DFT results

TiAlCu3 (space group R-3m), 57% unlike-species pairs, R-3m ordering
functional: SevenNet-0 (machine-learned potential)
remark: doubtful: a label or description may not fit the structure that was computed
energy relative to the R3m order with 57% unlike pairs: 7.763 meV/atom